First-principles data

compound & symmetry & system & functional & remark & result \\
\hline
Zr$_{4}$PtCu & I422 & - & r²SCAN & - & electronic density of states near the Fermi level (within about 0.2 eV) 0.984 states/eV per atom \\
ZrNbBi & I4/mmm & - & HSE & doubtful: the k-mesh, or the interpolation on it, may be too coarse & electronic density of states near the Fermi level (within about 0.2 eV) 0.376 states/eV per atom \\
Mn$_{2}$CoGa & F$\bar{4}$3m & +3.6% biaxial strain parallel to (001), zero out-of-plane strain & AM05 & - & electronic density of states near the Fermi level (within about 0.2 eV) 0.906 states/eV per atom; ⟨v$_{F}$⟩ 2.488 10⁵ m/s; spin polarisation near the Fermi level -34.91 %; maximum spin magnetic moment on a single atom 3.266 Bohr magnetons \\
WAlO4 & Cmmm & - & LDA & - & electronic density of states near the Fermi level (within about 0.2 eV) 0.222 states/eV per atom \\
W5Cu & Cmmm & - & r²SCAN & - & electronic density of states near the Fermi level (within about 0.2 eV) 0.716 states/eV per atom; Drude plasma energy ħω_p averaged over directions 4.309 eV; ρ$_{0λ}$ averaged over transport directions 12.72 10⁻¹⁶ Ω m² \\
Ti$_{5}$Pd$_{3}$ & P4/mmm & - & vdW-DF2 & - & electronic density of states near the Fermi level (within about 0.2 eV) 0.939 states/eV per atom \\
Ti$_{3}$MoN$_{2}$ & Imm2 & - & HSE & doubtful: the average over energy may be far from the value at the Fermi level itself, and can even change the other way & electronic density of states near the Fermi level (within about 0.2 eV) 0.472 states/eV per atom \\
AuMgBi & R$\bar{3}$m & - & GGA-PBEsol & - & electronic density of states near the Fermi level (within about 0.2 eV) 0.418 states/eV per atom; G$_{VRH}$ 17.55 GPa; Young's modulus (Voigt–Reuss–Hill average) 48.53 GPa; isotropic Poisson ratio (VRH) 0.382; isotropic aggregate V$_{P}$ 3.080 km/s; aggregate shear-wave velocity V$_{S}$ 1.344 km/s \\
ScRh2Ag & P4/mmm & - & r²SCAN & - & electronic density of states near the Fermi level (within about 0.2 eV) 1.179 states/eV per atom; ⟨v$_{F}$⟩ 3.065 10⁵ m/s; Drude plasma energy ħω_p averaged over directions 4.908 eV; ab-plane unscreened plasma frequency 5.133 eV; ω$_{p}$ ∥ c 4.424 eV; ρ$_{0λ}$ averaged over transport directions 7.573 10⁻¹⁶ Ω m² \\
Nb4VC2N3 & P-6m2 & - & r2SCAN+SOC & - & electronic density of states near the Fermi level (within about 0.2 eV) 0.479 states/eV per atom \\
PtPd2Au & P4/mmm & - & r²SCAN & - & electronic density of states near the Fermi level (within about 0.2 eV) 1.124 states/eV per atom; ⟨v$_{F}$⟩ 3.468 10⁵ m/s; Drude plasma energy ħω_p averaged over directions 6.668 eV; ab-plane unscreened plasma frequency 6.691 eV; ω$_{p}$ ∥ c 6.622 eV; ρ$_{0λ}$ averaged over transport directions 6.501 10⁻¹⁶ Ω m² \\
ScNbP2 & R-3m & - & GGA-PBEsol & - & electronic density of states near the Fermi level (within about 0.2 eV) 0.378 states/eV per atom; ⟨v$_{F}$⟩ 4.836 10⁵ m/s; G$_{VRH}$ 84.38 GPa; Young's modulus (Voigt–Reuss–Hill average) 211.1 GPa; C$_{11}$ 251.1 GPa; C$_{12}$ 69.85 GPa \\
CoCuAl$_{2}$ & P4/mmm & fixed TiCuAl$_{2}$ cell & LDA & - & electronic density of states near the Fermi level (within about 0.2 eV) 0.705 states/eV per atom; ⟨v$_{F}$⟩ 4.082 10⁵ m/s; maximum spin magnetic moment on a single atom 0.000 Bohr magnetons \\
CaLaZn$_{3}$In & P3m1 & fixed BaLaZn$_{3}$In cell & HSE & - & electronic density of states near the Fermi level (within about 0.2 eV) 0.531 states/eV per atom \\
Hf$_{3}$Zn$_{2}$In & P4/mmm & - & PBEsol+SOC & - & electronic density of states near the Fermi level (within about 0.2 eV) 0.799 states/eV per atom \\
LaPdAuAg & R3m & - & HSE & - & electronic density of states near the Fermi level (within about 0.2 eV) 0.341 states/eV per atom; ⟨v$_{F}$⟩ 6.335 10⁵ m/s \\
MgFe2SiP & I4mm & on the lattice of CdFe2SiP & r2SCAN+rVV10 & - & electronic density of states near the Fermi level (within about 0.2 eV) 0.691 states/eV per atom \\
TaTi3C2N2 & P4/mmm & on the lattice of HfTi3C2N2 & rev-vdW-DF2 & - & electronic density of states near the Fermi level (within about 0.2 eV) 0.376 states/eV per atom \\
Mo7Ir & Pm-3 & on the lattice of Ta7Ir & r²SCAN & doubtful & electronic density of states near the Fermi level (within about 0.2 eV) 0.810 states/eV per atom \\
Sn$_{2}$PbSi & P$\bar{6}$m2 & -3% axial strain in the [0001] direction & mBEEF & doubtful & electronic density of states near the Fermi level (within about 0.2 eV) 0.137 states/eV per atom \\
YTiInAl & P4mm & fixed YScInAl cell & r²SCAN & - & electronic density of states near the Fermi level (within about 0.2 eV) 0.522 states/eV per atom; ⟨v$_{F}$⟩ 3.556 10⁵ m/s; spin polarisation near the Fermi level 8.40 % \\
titanium & Ibam & - & r²SCAN & - & electronic density of states near the Fermi level (within about 0.2 eV) 1.027 states/eV per atom \\
Hf2ScN & P63/mmc & -1.2% uniaxial strain along [11-20] & LDA & - & electronic density of states near the Fermi level (within about 0.2 eV) 1.046 states/eV per atom \\
TiVSi & P4/nmm & - & optB88-vdW & - & electronic density of states near the Fermi level (within about 0.2 eV) 0.560 states/eV per atom \\
ordered In$_{0.5}$Ga$_{0.5}$BAs$_{2}$ & Amm2 & fixed InGaB$_{2}$P$_{4}$ cell & r²SCAN & - & electronic density of states near the Fermi level (within about 0.2 eV) 0.011 states/eV per atom \\
HfZrTiTe$_{6}$ & P3m1 & - & r2SCAN+rVV10 & - & electronic density of states near the Fermi level (within about 0.2 eV) 0.315 states/eV per atom \\
delta-AuSn & P63/mmc & -1% uniaxial strain along [0001] & GAM & - & electronic density of states near the Fermi level (within about 0.2 eV) 0.380 states/eV per atom; ⟨v$_{F}$⟩ 10.73 10⁵ m/s; energy relative to the unstrained structure 0.588 meV/atom; uniaxial stress (+ tensile, − compressive) -0.730 GPa \\
NbIr & P21/m & - & HSE & - & electronic density of states near the Fermi level (within about 0.2 eV) 0.514 states/eV per atom; ⟨v$_{F}$⟩ 6.069 10⁵ m/s \\
Ti3Ir2PtAl3 & P-62m & - & HSE & - & electronic density of states near the Fermi level (within about 0.2 eV) 0.146 states/eV per atom; G$_{VRH}$ 99.56 GPa; Young's modulus (Voigt–Reuss–Hill average) 255.2 GPa; C$_{11}$ 343.4 GPa; C$_{12}$ 150.1 GPa; C$_{13}$ 126.5 GPa \\
TiPtPdZn & I-4m2 & on the lattice of ScPtPdZn & optB88-vdW & - & electronic density of states near the Fermi level (within about 0.2 eV) 0.678 states/eV per atom; ⟨v$_{F}$⟩ 2.170 10⁵ m/s \\
PdAu$_{2}$InSb & P3m1 & fixed PdNi$_{2}$InSb cell & GGA-PBEsol & - & electronic density of states near the Fermi level (within about 0.2 eV) 0.256 states/eV per atom \\
Ba2CuO4 & I4/mmm & - & HSE & - & electronic density of states near the Fermi level (within about 0.2 eV) 0.121 states/eV per atom \\